Simulation summary

When ordered K0.5Na0.5Ta0.5Nb0.5O3 (#47) is calculated with AM05 (remark: doubtful: the cell and its end members may not have kept one structure), the energy of mixing from K2TaNbO6 and Na2TaNbO6 in the P4/mmm structure is 0.858 meV/atom.